Calculated properties

Q: What does PET-OMat-S (machine-learned potential) give for the (100) surface of ScIn2N3 (Cmc21) (5.3 Å film)?
A: The surface energy is 1.36 J/m2.

Q: What does MACE-MPA-0 (machine-learned potential) give for YLaO₃ (112̄0) (P3m1, no. 156) (3.8 Å film)?
A: The surface energy is 0.93 J/m2.

Task: estimate the DFT-PBE result for the (10-10) surface of Ta2TiC3 (P-3m1) (10.9 Å film).
Answer: surface energy 3.73 J/m2

Q: What does PET-OMat-S (machine-learned potential) give for the (100) surface of Co2Al5 (C2/m) (11.1 Å film)?
A: The surface energy is 1.37 J/m2.

Task: estimate the DFT-PBE result for the (001) surface of CuP2 (P21/c) (6.8 Å film) (remark: doubtful: it includes the strain energy of another functional's geometry).
Answer: surface energy 1.17 J/m2

Q: What does DFT-PBEsol give for B₂NP (112̄0) (R3m, no. 160) (5.8 Å film) (remark: doubtful: it includes the strain energy of another functional's geometry)?
A: The surface energy is 0.20 J/m2.

Task: estimate the DFT-PBEsol result for Ti₂HfN₃ (101̄0) (P3̄m1, no. 164) (10.6 Å film).
Answer: surface energy 2.89 J/m2

Task: estimate the DFT-PBEsol result for TiGe₂O₆ (001) (C2, no. 5) (5.8 Å film).
Answer: surface energy 1.42 J/m2

Q: What does MACE-MPA-0 (machine-learned potential) give for VNb (100) (Cmmm, no. 65) (8.0 Å film)?
A: The surface energy is 2.26 J/m2.

Q: What does DFT-PBEsol give for ordered Zr₀.₅Ti₀.₅Si (100) (Pmn2₁, no. 31) (7.5 Å film) (remark: doubtful: it includes the strain energy of another functional's geometry)?
A: The surface energy is 2.07 J/m2.

Q: What does PET-OMat-S (machine-learned potential) give for the (110) surface of beta-LiPb (Pm-3m) (7.6 Å film)?
A: The surface energy is 0.44 J/m2.

Q: What does DFT-PBE give for Ni₂Co₂Fe (110) (I4/mmm, no. 139) (5.3 Å film)?
A: The surface energy is 2.35 J/m2.

Task: estimate the vdW-DF-cx result for the (11-20) surface of LiAgCl2 (R3m) (8.0 Å film).
Answer: surface energy 0.27 J/m2

Task: estimate the DFT-PBEsol result for the (110) surface of Ni2Cu3 (I4/mmm) (3.5 Å film) (remark: doubtful: the reference from which the result counts may be unsound).
Answer: surface energy 2.15 J/m2

Q: What does DFT (r2SCAN) give for C1b MnNiSb (110) (8.2 Å film) (remark: doubtful: it includes the strain energy of another functional's geometry)?
A: The surface energy is 1.31 J/m2.

Q: What does PET-OMat-S (machine-learned potential) give for B1 PbS (001) (5.9 Å film)?
A: The surface energy is 0.09 J/m2.

Task: estimate the DFT-PBE result for B1 KF (001) (21.2 Å film) (remark: doubtful: it includes the strain energy of another functional's geometry).
Answer: surface energy 0.32 J/m2

Q: What does PET-MAD-S 1.6 (machine-learned potential) give for the (001) surface of orthorhombic PtSi (Pnma) (5.9 Å film)?
A: The surface energy is 1.53 J/m2.

Q: What does EAM (force field) give for CuNi₂Co (110) (Pmm2, no. 25) (8.0 Å film)?
A: The surface energy is 1.73 J/m2.

Task: estimate the DFT (r2SCAN) result for ordered AlP₀.₅As₀.₅ (112̄0) (R3m, no. 160) (9.9 Å film) (remark: doubtful: it includes the strain energy of another functional's geometry).
Answer: surface energy 0.94 J/m2

Task: estimate the DFT-PBEsol result for the (11-20) surface of NbVN2 (P-6m2) (4.3 Å film).
Answer: surface energy 2.74 J/m2

Q: What does DFT-PBE give for α-Fe (001) (9.9 Å film)?
A: The surface energy is 2.56 J/m2.
Experiment gives Fe (Im-3m) a mean surface energy of 1.95 J/m² (in ultra high vacuum or helium).

Q: What does PBE+D3(BJ) give for tetragonal InAgSe₂ (110) (6.6 Å film) (remark: doubtful: it includes the strain energy of another functional's geometry)?
A: The surface energy is 0.45 J/m2.

Task: estimate the DFT (r2SCAN) result for Rh (111) (Fm3̄m, no. 225) (6.6 Å film).
Answer: surface energy 2.16 J/m2

Q: What does DFT-PBEsol give for NiSi (010) (Pmmn, no. 59) (6.5 Å film)?
A: The surface energy is 1.93 J/m2.

Task: estimate the PET-OMat-S (machine-learned potential) result for the (110) surface of CoPt2Ni (Pmmm) (4.3 Å film).
Answer: surface energy 1.68 J/m2

Q: What does PET-OMat-S (machine-learned potential) give for thortveitite-type Mg₂As₂O₇ (110) (5.1 Å film)?
A: The surface energy is 0.56 J/m2.

Q: What does DFT-PBEsol give for the (11-20) surface of GaAlNP (R3m) (5.1 Å film)?
A: The surface energy is 0.79 J/m2.

Q: What does DFT-PBEsol give for Ga₂Li₂Se₃S (010) (Cm, no. 8) (5.9 Å film)?
A: The surface energy is 0.30 J/m2.

Q: What does DFT (LDA) give for the (010) surface of FeNiB (Ima2) (5.0 Å film) (remark: doubtful: it includes the strain energy of another functional's geometry)?
A: The surface energy is 3.80 J/m2.

Q: What does PET-OMat-S+D3(BJ) (machine-learned potential) give for the (100) surface of Ga3AsSb2 (I-4m2) (6.3 Å film)?
A: The surface energy is 0.71 J/m2.

Q: What does vdW-DF-C09 give for GaIn₂P₂As (010) (Imm2, no. 44) (12.3 Å film) (remark: doubtful: it includes the strain energy of another functional's geometry)?
A: The surface energy is 0.85 J/m2.